| Compound | Symmetry | System | Method | Remark | Result |
|---|---|---|---|---|---|
| trigonal TiW₂S₂Se₄ | P3m1 | - | vdW-DF3-opt1 | - | mean density of states in a window of roughly ±0.2 eV centred on EF 0.283 states/eV per atom |
| tetragonal CePt₂Al₂ | P4/nmm | - | SevenNet-0 (machine-learned potential) | without LO-TO splitting | highest phonon wavenumber at q = 0 (without LO–TO splitting) 317 cm⁻¹ |
| Pt5Pd | P4/mmm | - | BLYP | - | mean density of states in a window of roughly ±0.2 eV centred on EF 2.108 states/eV per atom |
| monoclinic NiAgCu₂ | P2/m | +1% biaxial strain parallel to (100) | DFT-LDA | - | mean density of states in a window of roughly ±0.2 eV centred on EF 0.501 states/eV per atom; average Fermi velocity 5.210 10⁵ m/s; total energy per atom referenced to zero strain 2.445 meV/atom; mean biaxial stress (tension positive) 3.253 GPa |
| tetragonal Nb₄Ge₄BiSb₃ | I4mm | - | PET-OMat-S (machine-learned potential) | - | C44 76.17 GPa; Poisson's ratio (Hill) 0.261; longitudinal wave speed cL in a polycrystal 4.871 km s⁻¹; transverse acoustic velocity vT in polycrystalline form 2.771 km s⁻¹; θD from elastic constants 338.7 K |
| monoclinic CaBiS₂Br | C2/m | - | MACE-MPA-0 (machine-learned potential) | - | bulk modulus 29 GPa |
| tetragonal Hg₂ZnTe₃ | I4/mmm | - | HSE06 hybrid DFT | - | cell volume per atom 26.7 Å^3/atom |
| monoclinic Ru₂Hf₂C₃ | C2/m | - | r2SCAN meta-GGA | - | shortest center-to-vertex distance in the Hf coordination polyhedron 2.254 angstrom; d_max from Hf to its first coordination shell 2.312 angstrom |